With DFT-PBEsol, we obtain for tetragonal AgCu$_{2}$AuSn$_{2}$ (I4mm, no. 107) ([110], [001] shear strain component = +1.8%) a density of electronic states g(E) within roughly 0.2 eV on either side of the Fermi level of 0.298 states/eV per atom, an E(ε) − E(0) of 0.380 meV/atom and a shear stress component of 0.382 GPa. Calculations on Sn2SSe2Te (P3m1) with r²SCAN+rVV10 yield a density of electronic states g(E) within roughly 0.2 eV on either side of the Fermi level of 0.159 states/eV per atom. Calculations on tetragonal TiIrRhIn (I-4m2, no. 119) with optB88-vdW yield a density of electronic states g(E) within roughly 0.2 eV on either side of the Fermi level of 0.324 states/eV per atom and an average band velocity magnitude at E$_{F}$ of 5.870 10⁵ m/s. With DFT-PBEsol, we obtain for trigonal Rh$_{3}$NiGa$_{2}$ (P-3m1, no. 164) ([0001], [11-20] shear strain component = +2.25%) a density of electronic states g(E) within roughly 0.2 eV on either side of the Fermi level of 0.931 states/eV per atom, a near-E$_{F}$ spin polarization of -21.65 %, a maximum site-projected spin moment of 0.460 Bohr magnetons, an E(ε) − E(0) of 1.370 meV/atom and a shear stress component of 1.516 GPa.